Crystal, Symmetry, Functional, Result
Al2 Mg2 Se5, "P3̄m1, No. 164", r2SCAN+rVV10, electron DOS effective mass 0.23 m_e; conduction band effective density of states Nc at 300 K 2.7e+18 cm⁻³; energy distance from the lowest conduction band to the next 0.30 eV; hole effective mass 1.8 m_e; hole DOS effective mass 4.2 m_e; Nv at 300 K 2.2e+20 cm⁻³
Ba1 Mn1 S5 Y2, "I4/mcm, No. 140", r²SCAN, electron DOS effective mass 0.60 m_e; conduction band effective density of states Nc at 300 K 1.2e+19 cm⁻³; energy separation to the next conduction band of the same spin 0.37 eV; hole effective mass 2.5 m_e; hole DOS effective mass 5.5 m_e; Nv at 300 K 3.2e+20 cm⁻³
Ba1 Ce1 N2, "P6₃/mmc, No. 194", r²SCAN, electron DOS effective mass 1.5 m_e; conduction band effective density of states Nc at 300 K 4.4e+19 cm⁻³; energy distance from the lowest conduction band to the next 0.29 eV; hole effective mass 0.96 m_e; hole DOS effective mass 1.5 m_e; Nv at 300 K 4.4e+19 cm⁻³
C₁₂H₁₂Ag₂N₈Zn, "P4̄2₁c, No. 114", r2SCAN+rVV10, electron DOS effective mass 8.6 m_e; conduction band effective density of states Nc at 300 K 6.3e+20 cm⁻³; energy distance from the lowest conduction band to the next 0.00 eV; hole effective mass 1.4 m_e; hole DOS effective mass 4.8 m_e; Nv at 300 K 2.7e+20 cm⁻³
Ag1 F6 Na1 Rb2, "Fm3̄m, No. 225", r²SCAN, electron DOS effective mass 3.9 m_e; conduction band effective density of states Nc at 300 K 1.9e+20 cm⁻³; energy separation to the next conduction band of the same spin 0.11 eV; hole effective mass 11 m_e; hole DOS effective mass 11 m_e; Nv at 300 K 8.9e+20 cm⁻³
Co1 F8 Na6, "Fm3̄m, No. 225", r2SCAN+U, electron DOS effective mass 24 m_e; conduction band effective density of states Nc at 300 K 2.9e+21 cm⁻³; energy separation to the next conduction band of the same spin 0.65 eV; energy separation to the opposite-spin conduction band minimum 0.53 eV; hole DOS effective mass 29 m_e; Nv at 300 K 3.9e+21 cm⁻³
Ag1 Sc1 Sn1 Te3, "P2₁/m, No. 11", r2SCAN+rVV10, electron DOS effective mass 1.0 m_e; conduction band effective density of states Nc at 300 K 2.6e+19 cm⁻³; energy distance from the lowest conduction band to the next 0.00 eV; hole effective mass 0.48 m_e; hole DOS effective mass 1.3 m_e; Nv at 300 K 3.9e+19 cm⁻³
Sb₂CNH₃F₁₄, "P2₁/m, No. 11", r2SCAN+rVV10, electron DOS effective mass 1.1 m_e; conduction band effective density of states Nc at 300 K 2.8e+19 cm⁻³; energy distance from the lowest conduction band to the next 0.57 eV; hole effective mass 37 m_e; hole DOS effective mass 18 m_e; Nv at 300 K 1.9e+21 cm⁻³
La3 Mo1 N5, "I4/mcm, No. 140", r²SCAN, electron DOS effective mass 2.0 m_e; conduction band effective density of states Nc at 300 K 7.1e+19 cm⁻³; energy distance from the lowest conduction band to the next 0.42 eV; hole effective mass 0.95 m_e; hole DOS effective mass 3.5 m_e; Nv at 300 K 1.7e+20 cm⁻³
Bi1 Cs4 Li2 Sb1, "P6̄m2, No. 187", r2SCAN+rVV10, electron DOS effective mass 0.20 m_e; conduction band effective density of states Nc at 300 K 2.2e+18 cm⁻³; energy distance from the lowest conduction band to the next 1.19 eV; hole effective mass 2.3 m_e; hole DOS effective mass 3.6 m_e; Nv at 300 K 1.7e+20 cm⁻³
Cd1 Cl2 F1 Rb1, "P4/mmm, No. 123", r2SCAN+rVV10, electron DOS effective mass 0.34 m_e; conduction band effective density of states Nc at 300 K 5e+18 cm⁻³; energy distance from the lowest conduction band to the next 3.22 eV; hole effective mass 0.75 m_e; hole DOS effective mass 2.0 m_e; Nv at 300 K 7.1e+19 cm⁻³
Ca1 Mn2 O12 Si4, "P1, No. 1", r2SCAN+U, electron DOS effective mass 8.3 m_e; conduction band effective density of states Nc at 300 K 6e+20 cm⁻³; energy separation to the next conduction band of the same spin 0.15 eV; hole effective mass 8.3 m_e; hole DOS effective mass 5.2 m_e; Nv at 300 K 3e+20 cm⁻³
huntite-type PrGa₃(BO₃)₄, -, r²SCAN, electron DOS effective mass 0.63 m_e; conduction band effective density of states Nc at 300 K 1.3e+19 cm⁻³; energy distance from the lowest conduction band to the next 0.56 eV; hole effective mass 5.3 m_e; hole DOS effective mass 6.9 m_e; Nv at 300 K 4.5e+20 cm⁻³
KLa2PtO5, P4/mbm, r²SCAN, electron DOS effective mass 16 m_e; conduction band effective density of states Nc at 300 K 1.6e+21 cm⁻³; energy separation to the next conduction band of the same spin 0.00 eV; hole effective mass 5.5 m_e; hole DOS effective mass 5.9 m_e; Nv at 300 K 3.6e+20 cm⁻³
Ba1 Cl1 N3, "P2₁/m, No. 11", r²SCAN, electron DOS effective mass 1.1 m_e; conduction band effective density of states Nc at 300 K 3e+19 cm⁻³; energy distance from the lowest conduction band to the next 0.40 eV; hole effective mass 7.9 m_e; hole DOS effective mass 12 m_e; Nv at 300 K 1.1e+21 cm⁻³
Ba3 Gd1 Ir1 O6, "R3̄c, No. 167", r²SCAN, electron DOS effective mass 3.1 m_e; conduction band effective density of states Nc at 300 K 1.4e+20 cm⁻³; energy separation to the next conduction band of the same spin 0.29 eV; hole effective mass 5.7 m_e; hole DOS effective mass 10 m_e; Nv at 300 K 8.5e+20 cm⁻³
Rb3Ce(PO4)2, P-3m1, r2SCAN+U, electron DOS effective mass 16 m_e; conduction band effective density of states Nc at 300 K 1.6e+21 cm⁻³; energy separation to the next conduction band of the same spin 0.00 eV; energy separation to the opposite-spin conduction band minimum 0.80 eV; hole DOS effective mass 28 m_e; Nv at 300 K 3.7e+21 cm⁻³
α-Na₃Sc₂(PO₄)₃, -, r²SCAN, electron DOS effective mass 6.3 m_e; conduction band effective density of states Nc at 300 K 4e+20 cm⁻³; energy distance from the lowest conduction band to the next 0.00 eV; hole effective mass 4.8 m_e; hole DOS effective mass 4.6 m_e; Nv at 300 K 2.5e+20 cm⁻³
Co5(P2O7)4, P-1, r2SCAN+U, electron DOS effective mass 13 m_e; conduction band effective density of states Nc at 300 K 1.2e+21 cm⁻³; energy separation to the next conduction band of the same spin 0.75 eV; hole DOS effective mass 15 m_e; Nv at 300 K 1.4e+21 cm⁻³; splitting between the top valence band and the next same-spin band 0.13 eV
Li2(SH)(SeH), Pmc21, r²SCAN, electron DOS effective mass 0.64 m_e; conduction band effective density of states Nc at 300 K 1.3e+19 cm⁻³; energy distance from the lowest conduction band to the next 0.41 eV; hole effective mass 1.0 m_e; hole DOS effective mass 1.2 m_e; Nv at 300 K 3.2e+19 cm⁻³
Cr1 Cu1 F5, "C2/c, No. 15", r2SCAN+U, electron DOS effective mass 2.7 m_e; conduction band effective density of states Nc at 300 K 1.1e+20 cm⁻³; energy separation to the next conduction band of the same spin 0.26 eV; hole effective mass 4.5 m_e; hole DOS effective mass 6.6 m_e; Nv at 300 K 4.3e+20 cm⁻³
Ca1 Ni1 O7 P2, "P1̄, No. 2", r2SCAN+U, electron DOS effective mass 21 m_e; conduction band effective density of states Nc at 300 K 2.5e+21 cm⁻³; energy separation to the next conduction band of the same spin 0.05 eV; hole effective mass 16 m_e; hole DOS effective mass 11 m_e; Nv at 300 K 9.7e+20 cm⁻³
B2 Ca1 S6 Sn1, "R3̄, No. 148", r²SCAN, electron DOS effective mass 0.85 m_e; conduction band effective density of states Nc at 300 K 2e+19 cm⁻³; energy distance from the lowest conduction band to the next 1.60 eV; hole effective mass 0.95 m_e; hole DOS effective mass 1.7 m_e; Nv at 300 K 5.6e+19 cm⁻³
Rb1 Se5 Sr2 U1, "Immm, No. 71", r2SCAN+rVV10, electron DOS effective mass 8.2 m_e; conduction band effective density of states Nc at 300 K 5.9e+20 cm⁻³; energy separation to the next conduction band of the same spin 0.00 eV; hole effective mass 1.0 m_e; hole DOS effective mass 2.8 m_e; Nv at 300 K 1.2e+20 cm⁻³